Calculated properties

tetragonal W$_{2}$SO$_{5}$ (space group P4mm, #99), strained +3.6% in shear between [001] and [110]
functional: HSE
mean nearest-neighbour distance: 1.867 Å
d$_{min}$(O–first shell): 1.694 Å
longest O–neighbour distance in the first coordination sphere: 1.895 Å